scalar-relativistic LDA gives the isolated neutral P–Cd diatomic system (lowest-energy electronic solution found, head-on encounter, energy as ECM) (remark: not checked against measurements) a minimum internuclear distance at a collision energy of 1 eV of 1.901 Å, a minimum internuclear distance at a collision energy of 3 eV of 1.762 Å, a minimum internuclear distance at a collision energy of 10 eV of 1.539 Å, a minimum internuclear distance at a collision energy of 30 eV of 1.289 Å, a minimum internuclear distance at a collision energy of 100 eV of 1.015 Å and a minimum internuclear distance at a collision energy of 300 eV of 0.790 Å. rev-vdW-DF2//r²SCAN+rVV10 predicts that the reaction AsH3(g) → AsH2* + H* (dissociative adsorption; AsH2 goes to the Ga atom and H to the P atom) at the two atoms of one dimer (bare Ga and bare P) on bare GaP(001)(2×4) mixed-dimer surface (slab model with a 2.36 nm² lateral cell) (remark: r2SCAN+rVV10 missed its lab check on barriers) has an activation energy with respect to the adsorbed reactant of 0.80 eV, a relative energy of the transition state (zero = separated reactants) of 0.37 eV and a reverse barrier of 1.36 eV. rev-vdW-DF2//r²SCAN+rVV10 predicts that the reaction AlMe3 → AlMe2* + Me* (AlMe3 = trimethylaluminium) at a full inhibitor layer of (dimethylamino)trimethylsilane (bound by SiMe3(NMe2) → SiC5H14N* + ½ H2; 1.9 per nm²), less one molecule per cell, on clean Ru(0001) surface (1.57 nm² of surface per supercell) (remark: not checked against measurements; from a constrained structure, not a true saddle) has a ΔETS (vs. separated reactants) of -1.89 eV. r²SCAN+rVV10 on r²SCAN geometries gives one impact of a neutral 8 eV He atom on bare W(100) (incident along the normal, on a line that passes 0.81 Å from W at the top and 1.67 Å from W 1.5 Å below the top, slab at 0 K, at the moment of the greatest force on the projectile) (remark: not checked against measurements; one trajectory, not a mean) a system potential energy measured from that of the unperturbed target and the free projectile of 5.73 eV. rev-vdW-DF2//r²SCAN+rVV10 gives AlCl3 on the clean bixbyite In2O3(111) surface (molecularly adsorbed at 0.56 per nm²) (remark: not checked against measurements) a ΔE_ads relative to ½ Al2Cl6(g) of -2.25 eV. transition-state theory on r²SCAN+rVV10 with PBEsol's prefactor gives a single Cu adatom at an A step (with a square microfacet), with Ti in every second site of its edge, of Cu(111) (remark: this method missed its lab check on barriers; the added element's arrangement is assumed) a step-down hop rate per path at 25 °C of 2500 s⁻¹, a step-down hop rate per path at 100 °C of 170000 s⁻¹, a step-down hop rate per path at 250 °C of 2e+07 s⁻¹ and a step-down hop rate per path at 400 °C of 2.8e+08 s⁻¹. HSE predicts that an N dangling bond (backed by three Ga) with S in place of the N near the interface of SiO2 on the polar faces of GaN (1.0 Å deep in GaN, interface 2, N-face (000-1) GaN/SiO2) (remark: one site in one model; shallow levels aren't counted) has a thermodynamically stable charge state for all Fermi levels in the GaN gap of 0.00 e. r²SCAN on HSE06 geometries predicts that a C dopant on a Si site in β-trisilicon tetranitride in P63/m (charge -1, spin 1/2, about C1 symmetry, nucleus: N with 2 Si at 1.62 to 1.63 Å, 2.43 Å from the atom with the most spin) (remark: this charge is never the stable one) has a CQ(¹⁴N) of 0.83 MHz and a N↑ − N↓ in the atom's Voronoi cell of 0.040 electrons. r²SCAN predicts that a Ga atom (bonded to 4 O; 3.12 Å from the defect) at an O vacancy holding two H (charge 0; as two H on metals; the missing O was bonded to 1 In, 1 Ga and 1 Zn; nearest metals Ga at 1.9 Å, Zn at 2.3 Å, In at 2.5 Å, Ga at 2.8 Å and Ga at 3.1 Å) in InGaZnO4 (amorphous) (remark: not checked against measurements; a learned potential made the glass; includes a lasting rearrangement of the glass; with the core hole its sign may differ) has a Ga 1s XPS binding energy shift (initial-state approximation) referenced to the mean of all Ga sites in the defect-free film of 0.27 eV and an initial-state Ga 1s core-level binding energy shift relative to the same atom in the defect-free structure of 0.18 eV. GGA-PBEsol predicts that the asymmetric 50.1° grain boundary (2 -3 0)/(-2 8 -7) (Σ39) in fcc Al (remark: not checked against measurements; a lower structure may exist; sensitive to the k-points) has a γGB of 0.57 J m-2. r²SCAN predicts that O vacancy in monoclinic ZrO2(010) stack with TiN(001) electrodes and 5.5 extra O per nm² (3-fold Zr-coordinated site in m-ZrO2, 9.4 Å from the electrode's outermost plane at interface 2, 9.2×10¹³ cm⁻²) (remark: one site in one model; a lone defect's would differ; not checked against measurements) has a defect formation energy at the electrode Fermi level, referenced to O2 molecules of 5.93 eV, a scavenging energy of this site's O into the electrode onto an inner N site, the displaced N moving towards or into the interface (negative if favorable) of 5.06 eV, a scavenging energy for moving this site's O into an existing N vacancy in the electrode (negative = favourable) of 1.07 eV and an energy change on moving this site's O atom to the closer interface (negative if energetically favorable) of 4.06 eV. LC-ωPBE-D3(BJ)/SMD//B3LYP-D4 gives the aqueous Ga(OH)2(H2O)-AsH2 + OH⁻ reaction (Ga–As cleavage, GaAs cluster model) (hydrolytic pathway, 1 M etchant, 4 added explicit waters) (remark: this method missed its lab check; the change with temperature is unreliable; rough, as its top isn't a saddle; the metal has fewer neighbors than in many solids, so may react far more easily than its film; the metal may hold too few waters; ωB97M-V's barriers on metals are below measured ones) a log₁₀(k_TST/s⁻¹) per bond (80 °C, [etchant] = 1 M) of 1.1. transition-state theory on rev-vdW-DF2//r²SCAN+rVV10 predicts that Mo(CO)6 adsorbed on a full inhibitor layer of CF3COOH (bound by CF3COOH + OH* → C2O2F3* + H2O; 3.4 per nm²) on a-SiO2 slab with 4.1 surface OH per nm² (1.45 nm² of surface per supercell) (remark: not checked against measurements; one patch of a glass that a learned potential made; the slab has a lower form; with estimated vibrations) has a log10 k_des (k_des in s⁻¹) for desorption of the intact molecule at 150 °C of 12.5. transition-state theory on ωB97M-V//r²SCAN+rVV10 with a CCSD(T) cluster correction predicts that the reaction SiH4(g) + H* → SiH3* + H2(g) (exchange with a surface group; the molecule's Si atom gives one of its own H atoms to the leaving group, and takes the surface's) at a surface Si atom on H-terminated Si(001)-(2×1) with one subsurface Ge atom directly below the reaction site (slab model with a 2.36 nm² lateral cell) (remark: not checked against measurements; a lower path may exist) has a log10 of the rate in s⁻¹ per unoccupied site for gas-phase reactant at 1 Torr crossing the barrier at 400 °C of -12.3, a log10 of the rate in s⁻¹ per unoccupied site for gas-phase reactant at 1 Torr crossing the barrier at 600 °C of -8.1, a log10 of the rate in s⁻¹ per unoccupied site for gas-phase reactant at 1 Torr crossing the barrier at 800 °C of -5.4, a log10 of the rate in s⁻¹ per unoccupied site for gas-phase reactant at 1 Torr crossing the barrier at 1000 °C of -3.6, a log10(k/s⁻¹) from the adsorbed state at 400 °C of -5.2 and a log10(k/s⁻¹) from the adsorbed state at 600 °C of -0.8. DD-r²SCAN gives P on O's site in monoclinic HfO2 in P21/c (on the O site with 3 Hf neighbours at a mean 2.08 Å, net spin 1 μB at charge +2 and 0 μB at charge +1, in a metastable form at charge +1) (remark: it has rearranged away from the named sites; one charge is never the lowest (negative U); such values missed their lab check) a vertical transition energy for radiative electron capture, initial charge state +2 of 2.45 eV and a vertical photoionization energy for electron emission from charge state +1 of 4.46 eV. optB88-vdW//r²SCAN+rVV10 gives the reaction O-H* + RuCp2 → O-Ru(C5H5)* + CpH (RuCp2 = bis(cyclopentadienyl)ruthenium) on a-TiO2 slab with 4.1 surface OH per nm² (1.46 nm² of surface per supercell) (remark: not checked against measurements; one patch of a glass that a learned potential made) an adsorbed-product state energy with respect to the isolated reactants of 0.19 eV, a ΔEr for non-interacting reactants going to non-interacting products of 0.71 eV and a byproduct desorption energy, E_des of 0.53 eV. GGA-PBEsol gives the polar Pca2₁ phase of ZrO2 with 3.12 cat.% Sr and 3.12 cat.% W (no applied stress, one SQS realization with cell contents Zr30SrWO64) (remark: not checked against measurements) a polycrystalline bulk modulus in the Hill approximation of 192 GPa and a GH of 97 GPa. r²SCAN with HSE06 band edges gives N in an interstitial position in CuAu-ordered Ga0.5Al0.5As (alloy with an ordered atomic arrangement) (remark: a lower state may be missing) a ZPL energy for hole capture by the -1 charge state of 0.95 eV, a relaxation energy for hole capture in charge state -1 of 0.41 eV, a mean energy of the phonons coupled to hole capture by a centre of charge -1 of 33 meV, a lower bound to the Huang-Rhys S factor for hole capture at a centre in charge state -1 of 12.3, a ΔEb (classical, nonradiative hole capture, q = -1) of 0.18 eV and a luminescence band width at room temperature for capture of a hole by the defect with charge -1 of 0.36 eV. RPBE ΔSCF on r²SCAN+rVV10 geometries gives a surface O atom (bonded to 3 Ru; 3.2 Å below the surface's top heavy atom; one of 6 alike) of bare (110) face of RuO2 a binding energy of the O 1s photoemission line (zero at the Fermi level, calibrated using one measured line) of 530.33 eV and an oxygen 1s core-electron binding energy shift (ΔCEBE) from the same level in the substrate of 0.79 eV. transition-state theory on r²SCAN+rVV10 gives one Ne atom in amorphous Nb2O5 (at one cell's bottleneck, in a ring of 5 Nb and 5 O atoms, centred 2.02 Å from the nearest atom of the undisturbed glass, closest contact Ne to O 2.32 Å) (remark: not checked against measurements; a learned potential made the glass; the top is approximate, as no saddle converged; uncertain by an order of magnitude or more; a real film may be far more permeable) a decadic logarithm of the gas permeability coefficient in mol·m⁻¹·s⁻¹·Pa⁻¹ for that cell at infinite dilution and 25 °C of -31.8, a decadic logarithm of the gas permeability coefficient in mol·m⁻¹·s⁻¹·Pa⁻¹ for that cell at infinite dilution and 200 °C of -25.3 and a decadic logarithm of the gas permeability coefficient in mol·m⁻¹·s⁻¹·Pa⁻¹ for that cell at infinite dilution and 400 °C of -21.9. r²SCAN with HSE06 band edges predicts that H on P's site in zinc-blende BP in F-43m has a zero-phonon line for electron capture in charge state +1 of 1.26 eV, a relaxation energy E_rel (electron capture, initial charge +1) of 0.11 eV, a mean phonon energy ħω for electron capture at q = +1 of 123 meV, a classical energy barrier to non-radiative electron capture by the defect in charge state +1 of 2.90 eV and a photoluminescence linewidth at room temperature for recombination of a conduction-band electron with the defect in charge state +1 of 0.28 eV. BEEF-vdW on rescaled rev-vdW-DF2 geometries predicts that O_Al in NiAl(100) (Al-terminated, top-plane site) (oxygen relaxes away from the ideal site) (remark: the same calculation in rev-vdW-DF2 missed its lab check on pure metals; metastable, as the impurity lies over 1 eV lower away from the site) has an E_seg (vs. equivalent site 5.7 Å deep, negative when this site is preferred) of -2.70 eV. transition-state theory on HSE06-D3(BJ)//r²SCAN+rVV10 with a ωB97M-V cluster correction predicts that the reaction GeH3SiH3(g) → GeH2SiH3* + H* (dissociative adsorption) at two bonded surface atoms (bare Si and bare Si) on otherwise H-covered Si(110) (1.25 nm² cell) (remark: r2SCAN+rVV10 missed its lab check on barriers) has a log10 of the gas-surface reaction rate per available site (s⁻¹) at a reactant partial pressure of 1 Torr and 400 °C of 1.9, a log10 of the gas-surface reaction rate per available site (s⁻¹) at a reactant partial pressure of 1 Torr and 600 °C of 1.8, a log10 of the gas-surface reaction rate per available site (s⁻¹) at a reactant partial pressure of 1 Torr and 800 °C of 1.8, a log10 of the gas-surface reaction rate per available site (s⁻¹) at a reactant partial pressure of 1 Torr and 1000 °C of 1.8, a log10(k/s⁻¹) from the adsorbed state at 400 °C of 9.2 and a log10(k/s⁻¹) from the adsorbed state at 600 °C of 10.0. PBEsol on rescaled r²SCAN geometries predicts that an isolated 1.11 nm thick (100) slab of iridium monosilicide in Pnma (slab of 12 atomic planes cleaved to leave Si 1.00 Å above the underlying Ir plane on each face, conduction along [010] at 300 K) (remark: not checked against measurements) has a ballistic conductance per width G/W at -0.2 eV relative to the Fermi level of 8.98 G₀/nm, a ballistic conductance per width G/W at -0.1 eV relative to the Fermi level of 9.17 G₀/nm, a ballistic conductance per width G/W at +0.1 eV relative to the Fermi level of 9.27 G₀/nm and a ballistic conductance per width G/W at +0.2 eV relative to the Fermi level of 8.58 G₀/nm. PBE0-D3(BJ) on r²SCAN+rVV10 geometries predicts that one CO molecule in a-SiCN:H with 21 at.% H (modeled as Si46N32C26H28) (remark: not checked against measurements; the glass is a bond-switching model; for the intact gas, which may also react with the glass; in some cells counted from a lower form of the glass) has a median lowest-site insertion energy E_ins (5 cells, free-gas reference, negative = bound) of -0.33 eV. RPBE//r²SCAN+rVV10 predicts that the reaction Al(acac)* + F* + Hacac(g) → Al(acac)2* + HF(g) at a top Al atom (originally bonded to 2 O and 2 F) on amorphous Al2O3 surface with an F coverage of 7.2 nm⁻² (periodic surface cell, 1.11 nm² in area) (remark: not checked against measurements; crowded by its periodic images; one patch of a glass that a learned potential made; the surface is metastable, as it has a lower form) has a ligand-uptake reaction energy of 1.34 eV. LAK on r²SCAN geometries gives an O atom (bonded to 4 Ga; to 3 Ga without the defect; 2.65 Å from the defect) at interstitial H (charge -1; as a hydroxyl; nearest metals Ga at 2.4 Å, Ga at 2.4 Å, Ga at 2.8 Å, Ga at 3.2 Å and Ga at 3.4 Å) in amorphous Ga2O3 (remark: such values missed their lab check; a learned potential made the glass; metals trap two of the electrons, and in HSE06 such forms are almost never as stable as charge +1; includes a lasting rearrangement of the glass) a ¹⁷O quadrupole coupling constant (C_Q) of 3.61 MHz. rev-vdW-DF2 gives an adlayer of chd on Ir(111) (1.61 nm² cell, chd: 1,3-cyclohexadiene) (remark: not checked against measurements; at best metastable in rev-vdW-DF2; a forced packing, past saturation) an average binding energy per adsorbate at 4.3 per nm², with negative meaning bound of -0.90 eV and an average binding energy per adsorbate at 5.6 per nm², with negative meaning bound of 0.31 eV. GGA-PBEsol predicts that tetragonal (P42/nmc) Hf0.5Zr0.5O2 with Sc on 6.25% of the cation sites and Ta on 6.25% of the cation sites (stress-free, one quasi-random Hf14Zr14Sc2Ta2O64 cell) (remark: the same calculation in r2SCAN+rVV10 missed its lab check) has a relative energy with respect to the ferroelectric Pca2_1 phase of 52.1 meV per formula unit. r²SCAN+rVV10 gives a wurtzite Al0.67Sc0.33N(0001) capacitor with short-circuited Pt(111) electrodes (8 cation planes thick, ordered alloy with zigzag chains of the rarer cation, fcc Pt strained to fit the film, abrupt single-domain model, with 1/3 N removed for each outermost cation at its top interface, polarized away from the top interface, planes counted from the interface that the polarization points away from) (remark: not checked against measurements) a DOS(EF) of cation plane 7 of 0.010 per eV per cation and a DOS(EF) of cation plane 8 of 0.018 per eV per cation. rev-vdW-DF2 gives hfac* + H2O2* → Hhfac* + OOH* on Rh(111) (Hhfac: hexafluoroacetylacetone (enol), hfac: hexafluoroacetylacetonate) (remark: this method missed its lab check; a lower minimum lies just before the saddle) an Ea relative to separately adsorbed reactants of 0.14 eV. LAK on r²SCAN geometries gives a Ga atom (neighbours O at 1.87, 1.87, 1.90, 1.92 and 2.17 Å; nearest metal Zn at 3.08 Å; 4.19 Å from the defect) at an O vacancy (charge +1; the missing O was bonded to 3 Ga; nearest metals Ga at 1.7 Å, Ga at 2.7 Å, Ga at 3.2 Å, Zn at 3.3 Å and Zn at 3.4 Å) in amorphous In-Ga-Zn-O (In:Ga:Zn = 1:2:1) (remark: a learned potential made the glass; this form is never the stable one in HSE06) a s-projected atomic spin population (PAW sphere) of 0.003 electrons, an atomic p spin population (PAW sphere) of 0.000 electrons and a d contribution to the atomic spin moment inside the PAW sphere of 0.001 electrons.